DFT results

LDA gives IrGa2O6 (space group Pnnm, no. 58) a DOS within ~0.4 eV of EF of 0.465 states/eV per atom. r2SCAN gives La3Ni2N6 (space group I4/mmm, no. 139) (pressurized to 6 GPa) (remark: doubtful: the average over energy may be far from the value at the Fermi level itself, and can even change the other way) a DOS within ~0.4 eV of EF of 0.532 states/eV per atom. PBEsol predicts that V3Pd7 (space group C2/m, no. 12) (without spin polarization) has a DOS within ~0.4 eV of EF of 1.156 states/eV per atom and an energy relative to the ferromagnetically initialized configuration of -1.55 meV per V atom. LDA gives KPb3 (space group R-3m, no. 166) (remark: doubtful) a DOS within ~0.4 eV of EF of 0.522 states/eV per atom.